Computed values

According to SCAN, lead metagermanate (PbGeO3) (No. 221) (+2% uniaxial strain along [001]) has a calculated band gap of 0.00 eV. When PbGeO3 (phase not stated) is measured, the optical gap is 3.94 eV (powder, nanostructure, flower-like microstructures of nanorods 100-300 nm wide, optical absorption edge).